First-principles data

At the ωB97M-V/SMD//B3LYP-D4 level, aqueous Ga-As scission with HF as the etching species (Ga(OH)2(H2O)-AsH2 cluster for GaAs) (4 additional explicit H₂O, etchant at 1 mol L⁻¹, path starting with binding of the new group at the metal center) (remark: this method missed its lab check; includes the metal's uptake of water; the metal may hold too few waters) shows an electronic energy of the reactant complex relative to the isolated reactants of -87.4 kJ mol⁻¹, an electronic energy change from the separated reactants to the first transition state (forming the Ga-F bond) of -53.6 kJ mol⁻¹, an electronic energy ΔE of intermediate 1 (bond unbroken, new ligand other than H₂O on the metal centre) with respect to the free reactants of -103.0 kJ mol⁻¹, an electronic energy of the hydrogen-transfer transition state (TS2) referenced to the infinitely separated reactants of -12.9 kJ mol⁻¹, an Eel(INT2) − Eel(separated reactants) with the bond intact and a new non-H2O ligand on the metal of -70.3 kJ mol⁻¹ and an electronic energy ΔE of the third TS (rupture of the Ga–As bond) measured from the isolated reactants of -70.1 kJ mol⁻¹.
According to ωB97M-V/SMD//B3LYP-D4, the cleavage of the Si–O bond in Si(OH)3-OH by aqueous HF (associative pathway, 4 additional explicit waters, etchant concentration 1 mol/L) (remark: this method missed its lab check) has an electronic energy of the reactant complex relative to the isolated reactants of -44.6 kJ mol⁻¹, an electronic energy change from the separated reactants to the first transition state (forming the Si-F bond) of -12.2 kJ mol⁻¹, a ΔEel (separated reactants → INT1 adduct) of -39.2 kJ mol⁻¹, an electronic energy of the hydrogen-transfer transition state (TS2) referenced to the infinitely separated reactants of -40.0 kJ mol⁻¹, an E_elec rel. to isolated reactants (2nd intermediate, adduct) of -57.0 kJ mol⁻¹ and an electronic energy ΔE of the third TS (rupture of the Si–O bond) measured from the isolated reactants of -41.0 kJ mol⁻¹.